First-principles data

[r2SCAN with semicore states] amorphous InGaZnO4, Zn atom (bonded to 4 O at 1.87 to 2.07 Å), defect-free, quenched sample 7 (remark: such values missed their lab check; a learned potential made the glass; the sign means little, as η is near 1): quadrupole coupling C_Q of ⁶⁷Zn = 23.5 MHz
[scalar-relativistic r2SCAN] H + Re system (two neutral atoms in free space), lowest electronic state found, the interaction energy over the bare nuclei's repulsion (remark: not checked against measurements): screening function (0.3 Å apart) = 0.140, screening function (0.35 Å apart) = 0.112, screening function (0.4 Å apart) = 0.0912
[r2SCAN+rVV10] La-Nb co-doped m-HfO2 (P21/c), 12.5 cat% La and 12.5 cat% Nb, stress-free, one quasi-random Hf24La4Nb4O64 cell (remark: not checked against measurements): Hill bulk modulus = 193 GPa, Hill shear modulus = 57 GPa
[r2SCAN-D4//ωB97X-D3(BJ)] gaseous Ti(NMe2)3⁻, triplet, anion of: tris(dimethylamido)titanium (remark: the singlet is spin-contaminated, so the true gap may differ much; a ground state's spin is unsure): electronic energy of the singlet relative to the triplet = 0.10 eV
[rev-vdW-DF2] splitting of Al(C2H5)Cl2* into AlCl2* and C2H5* on the RuAl(100) surface with aluminum as the outermost layer (remark: this method puts whole depositions too far uphill): reaction energy (each species adsorbed separately) = 0.67 eV
[HSE06 on r2SCAN geometries] amorphous indium zinc oxide with an atomic In:Zn ratio of 1:3, Zn atom (bonded to 4 O; to 5 O without the defect; 2.33 Å from the defect) at interstitial H (charge -1; as a hydroxyl; nearest metals Zn at 2.2 Å, Zn at 2.3 Å, Zn at 2.4 Å, Zn at 2.6 Å and In at 2.8 Å) (remark: such values missed their lab check; a learned potential made the glass; it may ionize in a larger cell; metals trap two of the electrons, and in HSE06 such forms are almost never as stable as charge +1): quadrupole coupling C_Q of ⁶⁷Zn = 15.3 MHz
[LAK on r2SCAN geometries] amorphous gallium zinc oxide with an atomic Ga:Zn ratio of 1:1, O atom (bonded to 2 Ga and 1 Zn; 3.29 Å from the defect) at an O vacancy holding one H (charge -1; as H on metal; the missing O was bonded to 1 Ga and 3 Zn; nearest metals Ga at 1.5 Å, Zn at 1.7 Å, Zn at 1.8 Å, Zn at 2.0 Å and Ga at 3.3 Å) (remark: such values missed their lab check; a learned potential made the glass; metals trap two of the electrons, and in HSE06 such forms are almost never as stable as charge +1): quadrupole coupling C_Q of ¹⁷O = 5.06 MHz
[harmonic transition-state theory on rev-vdW-DF2] the reaction SiH2Cl2* → SiH2Cl* + Cl* on Si-terminated C54-TiSi2(111) (remark: this method missed its lab check on barriers; only an estimate, as no saddle converged): log10 of the forward rate constant in s⁻¹ (200 °C) = 11.1, log10 of the forward rate constant in s⁻¹ (300 °C) = 11.4, log10 of the forward rate constant in s⁻¹ (400 °C) = 11.5, log10 of the backward rate constant in s⁻¹ (300 °C, per site at unit coverages) = 8.6, log10 of the reaction probability per collision from the gas (300 °C) = -1.0
[rev-vdW-DF2//r2SCAN+rVV10] hydroxylated α-cristobalite SiO2(101) with 4.9 single silanols per nm², reaction O-SiH(NMe2)2* + H2O → O-SiH(NMe2)(OH)* + HNMe2 (co-reactant's ligand exchange; following O-H* + SiH(NMe2)3 → O-SiH(NMe2)2* + HNMe2; the grafted Si is bonded to one O of the surface), 1.63 nm² cell (remark: r2SCAN+rVV10 missed its lab check on barriers; a higher saddle may lie on the way): activation barrier (from the adsorbed state) = 0.88 eV, transition-state energy (relative to the separated reactants) = 0.17 eV
[HSE06] orthorhombic BaIrIn2 (Cmcm), r2SCAN structure, axes a < c < b: mean Fermi velocity = 6.58 ×10⁵ m/s
[LAK + Boltzmann transport with a constant mean free path] orthorhombic TaNiP (Pnma), r2SCAN structure, axes b < a < c (remark: not checked against measurements): transverse orbital magnetoresistance Δρ/ρ (averaged over three axes, with field times mean free path at 100 T nm) = 6.9 %, transverse orbital magnetoresistance Δρ/ρ (averaged over three axes, with field times mean free path at 1000 T nm) = 190 %, longitudinal orbital magnetoresistance Δρ/ρ (averaged over three axes, with field times mean free path at 100 T nm) = 3.8 %, longitudinal orbital magnetoresistance Δρ/ρ (averaged over three axes, with field times mean free path at 1000 T nm) = 45 %
[rev-vdW-DF2//r2SCAN+rVV10] H-precovered 4H-SiC(0001) surface with bilayer steps, bare only where the reaction needs open sites, reaction SiH3Cl(g) → SiH3* + Cl* (dissociative adsorption; SiH3 goes to the C atom and Cl to the Si atom) at an atom of a step's edge and a top atom bonded to it (bare C and bare Si), 2.62 nm² cell (remark: not checked against measurements): adsorption energy before reaction (negative if bound) = -0.68 eV, reaction energy (from the separated reactants to the product) = -2.64 eV
[HISS] O-site F dopant in amorphous InGaZnO (In/Ga/Zn = 2/1/3), mean over sites (remark: a learned potential made the glass; not checked against measurements; some of its traps are shallow in r2SCAN, and may ionise in a larger cell): transition level below conduction band (+1/-1) = -0.75 eV
[RPBE on r2SCAN geometries] cubic Mo (molybdenum) (Im-3m), Mo-site Pd at the energy barrier top for 1/2[1-11] shear on (110) (remark: not checked against measurements): segregation energy (on the site nearest the fault plane, negative if bound) = -0.855 eV
[RPBE] a regular Ga-O bond near the interface of amorphous Al2O3 on amorphous In3GaZn2O8, 0.4 Å into the amorphous Al2O3 from interface 1, total charge 0, reaction: Ga-O + NH3 → Ga-NH2 + H-O (remark: one path at one site in one model; not checked against measurements): energy of the initial state relative to the neutral site alone and NH3 in the gas = 1.32 eV
[ωB97M-V//PBE0-D3(BJ)] gaseous RuCl2 (remark: spin-orbit coupling is treated only roughly): energy of the broken-symmetry triplet relative to the quintet = 76.1 kJ/mol
[RPBE//rev-vdW-DF2] the reaction CH3C(C)(CH2)NH2* → CH3C(C)CH2* + NH2* on Mo/N-terminated β-Mo2N(001) (remark: not checked against measurements): reaction energy (each species adsorbed separately) = -0.40 eV
[HSE06] c-indium oxide, Ni substitutional on In, on the 8a site with 6 O neighbours at a mean 2.18 Å (remark: less sure for a partly filled d or f shell; the host's gap may be too narrow; this method missed its lab check): transition level above valence band (+1/0) = 1.05 eV, transition level below conduction band (+1/0) = 1.55 eV, transition level above valence band (0/-1) = 1.44 eV, transition level below conduction band (0/-1) = 1.17 eV
[rev-vdW-DF2] pristine TiN(100), ordered monolayer of the carboxylic acid C13H10O2 (R-COOH → RCOO* + ½ H2, R = biphenyl-4-yl), 3.2 molecules per nm², 2 per cell (remark: this kind of calculation missed its lab check; such changes were mostly too negative): change in work function on coating = 0.11 eV
[ωB97M-V/SMD//B3LYP-D4] the aqueous oxidation of the Ge-H bond of GeH2(SiH3)-H (a cluster model of SiGe) by HO2⁻, 3 further explicit waters, etchant at 1 mol/L, one-step oxidation (remark: this method missed its lab check): electronic energy of the reactant complex relative to the separated reactants = -11.8 kJ/mol, electronic energy of the product complex relative to the separated reactants = -384.5 kJ/mol
[rev-vdW-DF2] MoF4–MoSi2(110) adsorption system (tetragonal substrate, molybdenum/silicon surface termination) (remark: this method missed its lab check on binding energies): harmonic free energy of adsorption at 10 Pa (200 °C) = -2.54 eV, harmonic free energy of adsorption at 10 Pa (300 °C) = -2.24 eV, harmonic free energy of adsorption at 10 Pa (400 °C) = -1.94 eV
[RPBE] diffusion of the Cu self-interstitial along the metastable form of the Σ5 (310)[001] symmetric tilt grain boundary in θ-CuAl2 (remark: not checked against measurements; metastable, as the host can rebuild around the defect; a path might leave an antisite behind): migration barrier (along [1-30]) = 0.86 eV, migration barrier in the easiest direction minus the bulk's = -0.48 eV, migration barrier in the easiest direction minus the bulk's, plus the segregation energy = -1.51 eV
[PBEsol] orthorhombic (oIII, Pca2_1) HfO2 with 4.69% of its oxygen sites left vacant without charge compensation, stress-free, Hf32O61 cell, single domain, axis 1 the long one and 3 along the polarization as counted from fluorite (remark: not checked against measurements): piezoelectric constant e33 = -1.74 C/m², piezoelectric constant e31 = -1.31 C/m², piezoelectric constant e32 = -1.37 C/m², piezoelectric constant e15 = -0.15 C/m², piezoelectric constant e24 = 0.71 C/m²
[ωB97X-D3(BJ)] the transition state of the gas-phase silylation SiH(N(CH3)2)3 + SiH4 → CH3N(CH3)Si(N(CH3)2)(SiH3)N(CH3)CH3 + H2, singlet path: magnitude of the imaginary frequency = 1418 cm-1, Si-H distance (shorter additional bond between the two reactants) = 1.64 Å, Si-H Mayer bond order (shorter additional bond between the two reactants) = 0.31, Si-H distance (longer additional bond between the two reactants) = 2.95 Å, Si-H Mayer bond order (longer additional bond between the two reactants) = 0.13, total Hirshfeld charge on the first reactant's atoms = 0.06 e